First-principles data

At the PBEsol level, Ag2CaCrO5 [I4/mcm] shows a total magnetic moment per atom of 0.00 μB per atom.
At the HSE06 level, clathrate-I germanium shows a calculated band gap of 1.85 eV.